First-principles data

1. BaCuSn2 [Cmcm], (100) surface: GGA-PBEsol vacuum work function 3.3 eV
2. monoclinic Fe$_5$Co$_4$Ge [C2/m], (010) surface: r²SCAN vacuum work function 4.8 eV
3. cubic Ag$_2$HfIn [Fm$\bar{3}$m], (111) surface: r²SCAN vacuum work function 4.5 eV
4. orthorhombic Sc$_2$GaP [Cmcm], (101) surface: r²SCAN vacuum work function 4.0 eV
5. cubic V$_6$AlGe [Pm$\bar{3}$], (321) surface: r²SCAN vacuum work function 4.0 eV
6. La3In4Ge [I4/mcm], (112) surface: r²SCAN+rVV10 vacuum work function 3.8 eV
7. β-MoB [Cmcm], (111) surface: r²SCAN vacuum work function 4.7 eV
8. Rh4ZnSi2 [C2/m], (001) surface: r²SCAN vacuum work function 4.5 eV
9. Dy3TlS [Pnma], (203) surface: r²SCAN+rVV10 vacuum work function 3.4 eV
10. orthorhombic Ba$_2$Zn$_3$In$_5$ [Ibam], (120) surface: r²SCAN vacuum work function 3.5 eV
11. PrPd2Sn4 [#62], (101) facet: r²SCAN+rVV10 vacuum work function 4.4 eV
12. orthorhombic RhPdSn [Pnma], (101) surface: r²SCAN vacuum work function 4.6 eV